HSE06 ΔSCF on r²SCAN+rVV10 geometries run on α-cristobalite SiO2(101) with 4.9 Q³ silanols/nm², C atom (in C3H9NSi; bonded to 3 H and Si) of the adsorbed product of the step O-SiMe2(NMe2)* + H → O-SiMe(NMe2)* + CH4 (earlier: SiMe2(NMe2)2 binds at O-H and loses NMe2 as HNMe2), surface concentration Γ = 0.61 nm⁻² (remark: not checked against measurements; the product may have lower forms) finished: core-level C 1s binding-energy shift (relative to C bonded to 3 H and Si in gaseous SiMe2(NMe2)2) = 0.35 eV
r²SCAN ΔSCF on r²SCAN+rVV10 geometries run on (111)-oriented CoSi2 with a bare surface ending in the atomic planes Si, Co, Si, C atom (bonded to 3 H and C) of intact adsorbed EtSH, surface concentration Γ = 0.91 nm⁻² (remark: not checked against measurements; the hole is probably overscreened in this small cell; a charge-transfer final state, so the main line may lie higher) finished: core-level C 1s binding-energy shift (relative to C bonded to 3 H and C in gaseous EtSH, after adding the adsorbate-free surface's work function) = -0.30 eV, final-state (screening) part of the C 1s shift (relative to C bonded to 3 H and C in gaseous EtSH, after adding the adsorbate-free surface's work function) = -1.64 eV
RPBE ΔSCF on r²SCAN+rVV10 geometries run on Mo(110), with half a layer of O in threefold hollows (2×1), C atom (in C2H6N; bonded to 3 H and N; one of 2 alike) of reacted HfCp(NMe2)3 (split into C9H17HfN2 (on Mo and O) and C2H6N (on Mo)), coverage 0.89 per nm² (remark: not checked against measurements; other products may be lower) finished: core-level C 1s binding-energy shift (relative to C bonded to 3 H and N in gaseous HfCp(NMe2)3, after adding the adsorbate-free surface's work function) = -0.41 eV
r²SCAN ΔSCF on r²SCAN+rVV10 geometries run on bare Ir(111) surface, C atom (bonded to 3 H and Al) of intact adsorbed AlMe2Cl, surface concentration Γ = 0.98 nm⁻² (remark: not checked against measurements; partly dissociated, with a bond stretched by over 18%) finished: core-level C 1s binding-energy shift (relative to C bonded to 3 H and Al in gaseous AlMe2Cl, after adding the adsorbate-free surface's work function) = -1.50 eV, initial-state part of the C 1s shift (relative to C bonded to 3 H and Al in gaseous AlMe2Cl, after adding the adsorbate-free surface's work function) = 0.42 eV, final-state (screening) part of the C 1s shift (relative to C bonded to 3 H and Al in gaseous AlMe2Cl, after adding the adsorbate-free surface's work function) = -1.92 eV
r²SCAN ΔSCF on r²SCAN+rVV10 geometries run on hydroxylated (0001) surface of α-Al2O3 with a bridging OH density of 15.3 nm⁻², C atom (in a molecule with no bond to the surface; bonded to 3 H and C; one of 2 alike) of intact adsorbed iPrOH, surface concentration Γ = 0.73 nm⁻² (remark: not checked against measurements) finished: core-level C 1s binding-energy shift (relative to C bonded to 3 H and C in gaseous iPrOH) = -0.95 eV, initial-state part of the C 1s shift (relative to C bonded to 3 H and C in gaseous iPrOH) = -0.02 eV, final-state (screening) part of the C 1s shift (relative to C bonded to 3 H and C in gaseous iPrOH) = -0.93 eV
PBEsol ΔSCF on r²SCAN+rVV10 geometries run on bare Cu(111) surface, C atom (bonded to 2 C and S) of intact adsorbed PhSH, surface concentration Γ = 1.14 nm⁻² (remark: not checked against measurements) finished: core-level C 1s binding-energy shift (relative to C bonded to 2 C and S in gaseous PhSH, after adding the adsorbate-free surface's work function) = -1.09 eV
RPBE ΔSCF on r²SCAN+rVV10 geometries run on bare Pt(111) surface, C atom (in C5H5Ru; bonded to H, 2 C and Ru; one of 5 alike) of the adsorbed product of the step RuCp2 → Ru(C5H5)* + C5H5*, surface concentration Γ = 0.94 nm⁻² (remark: not checked against measurements; the program warned about the relaxation's electronic state; the product may have lower forms) finished: core-level C 1s binding-energy shift (relative to C bonded to H, 2 C and Ru in gaseous RuCp2, after adding the adsorbate-free surface's work function) = -0.07 eV
HSE06 ΔSCF on r²SCAN+rVV10 geometries run on a-HfO2 with OH coverage of 6.7 nm⁻², C atom (bonded to 2 H, O and C) of intact adsorbed BuOH, surface concentration Γ = 0.84 nm⁻² (remark: not checked against measurements; one small patch, and a learned potential made the glass) finished: core-level C 1s binding-energy shift (relative to C bonded to 2 H, O and C in gaseous BuOH) = -0.70 eV